Calculated properties

HSE06 on r2SCAN+rVV10 geometries gives t-phase ZrO2 (P42/nmc) with 12.5% Y (cation-site basis) and 3.12% compensating O vacancies (O-site basis) (-2% biaxial strain relative to the polar phase's (111) plane, lowest-energy orientation for this phase, one Zr28Y4O62 SQS cell) (remark: the same calculation in r2SCAN+rVV10 missed its lab check) an energy relative to the antipolar Pbca film of -41.6 meV per formula unit.